First-principles data

We ran HSE06 on a C dangling bond (backed by three Si) near the interface of nitrided SiO2 on the polar faces of 4H-SiC (1.0 Å into the 4H-SiC from interface 2, the C face, (000-1), of 4H-SiC against nitrided SiO2) (remark: one site in one model) and found that its integrated spin density in charge state 0 is 1 μB, its minimum bond length at the C atom (C–Si bond), charge state 0 is 1.848 Å, its IAO partial charge on C (charge state 0) is -0.81 e and its largest Hirshfeld atomic magnetic moment, on C, in charge state 0 is 0.61 μB.